Calculations on Y(OH)Se (P2_1/m) (non-spin-polarized) with r²SCAN+rVV10 yield a ΔHf of -2.21 eV/atom. Calculations on ZnFeMoO4 (Imma) with r²SCAN+U yield a ΔHf of -1.79 eV/atom. With r²SCAN, we obtain for Sr4As2O (I4/mmm) a ΔHf of -1.85 eV/atom. Calculations on Na2ZrWN4 (I-4) with r²SCAN yield a ΔHf of -0.96 eV/atom. With r²SCAN, we obtain for (H3O)H2SO4(HSO4)·H2O (P1) (non-spin-polarized) a ΔHf of -1.16 eV/atom. When FeF3 (R-3c) is measured, the formation enthalpy is -1042 kJ/mol, or -2.7 eV/atom (298 K). With r²SCAN+U, we obtain for FeF3 (Cmcm) a ΔHf of -2.63 eV/atom. With r²SCAN, we obtain for SrAl2C2 (Pnma) a ΔHf of -0.14 eV/atom. Calculations on CoMn2F6 (P-31m) with r²SCAN yield a ΔHf of -2.62 eV/atom. Calculations on Bi2HgO2S2 (C2/m) with r²SCAN+D4 yield a ΔHf of -0.86 eV/atom. Calculations on La4O4Se3 (Amm2) with HSE06+D3 yield a ΔHf of -3.09 eV/atom. Calculations on Ti8Co16Ga3Ge4C2 (I4/mmm) with r²SCAN yield a ΔHf of -0.40 eV/atom. With r²SCAN, we obtain for Mg2SeI2 (Ibam) a ΔHf of -1.22 eV/atom. With r²SCAN+U, we obtain for Li2NiFe2O5 (Cmcm) a ΔHf of -1.76 eV/atom. Calculations on ordered Sr0.5Ca0.5CuP (P6_3/mmc) with HSE yield a ΔHf of -0.94 eV/atom. Calculations on Li3PS4 (I-42m) with r²SCANh yield a ΔHf of -1.09 eV/atom. Calculations on Li6OS2 (P-3m1) with GGA-PBE yield a ΔHf of -1.44 eV/atom. Calculations on LiYbAs (P-62m) (non-spin-polarized) with r²SCAN yield a ΔHf of -1.21 eV/atom. With r²SCAN, we obtain for Li8Fe3N6 (P-4m2) a ΔHf of -0.41 eV/atom. With r²SCAN+D4, we obtain for ordered Cd0.5Zn0.5O2H2 (Pm) a ΔHf of -1.20 eV/atom. With HSE, we obtain for TlLuS2 (P-3m1) a ΔHf of -1.57 eV/atom. With r²SCAN, we obtain for MnIr4 (I4/m) a ΔHf of -0.19 eV/atom. With r²SCAN, we obtain for Li2TlBr2Cl (P-4m2) a ΔHf of -1.58 eV/atom. Calculations on NaCrBr3 (Pnma) with r²SCAN+rVV10 yield a ΔHf of -1.28 eV/atom. As measured, Al2Se3 (phase not stated) has a formation enthalpy of -129 kcal/mol (298 K). With HSEsol, we obtain for Al2Se3 (Cmc2_1) a ΔHf of -0.97 eV/atom.